DFT results

With r2SCAN+rVV10, we obtain for Li1 Na1 Te2 Zn1 (P3m1, #156) a magnetic moment of 0.00 μB/atom. Calculations on Ni1 Re3 (P63/mmc, #194) with DFT (r2SCAN) yield a magnetic moment of 0.00 μB/atom. Calculations on scheelite-type YVO4 (I41/a, #88) with r2SCANh yield a magnetic moment of 0.00 μB/atom. Calculations on As2 Cd1 (P43212, #96) with hybrid DFT (HSE06) yield a magnetic moment of 0.00 μB/atom. Calculations on As23 Ir8 N1 (Pm, #6) with DFT (r2SCAN) yield a magnetic moment of 0.00 μB/atom. Calculations on Ba24 In1 O60 Sc23 (Pm, #6) with DFT (r2SCAN) yield a magnetic moment of 0.00 μB/atom. Calculations on Co3 Ge2 Mn1 (P-3m1, #164) with DFT (r2SCAN) yield a magnetic moment of 1.04 μB/atom. Calculations on O6 Sc2 Sr3 (I4/mmm, #139) with DFT (r2SCAN) yield a magnetic moment of 0.00 μB/atom. Calculations on Cd4 Hg7 (P-6m2, #187) with r2SCAN+rVV10 yield a magnetic moment of 0.00 μB/atom. Calculations on Ga1 In3 Te4 (I-42m, #121) with DFT (r2SCAN) yield a magnetic moment of 0.00 μB/atom. With DFT (r2SCAN), we obtain for TlF3 (Immm) a magnetic moment of 0.00 μB/atom. With DFT (r2SCAN), we obtain for Al7 Fe1 O28 Si8 (P1, #1) (remark: the magnetic order is undecided) a magnetic moment of 0.11 μB/atom.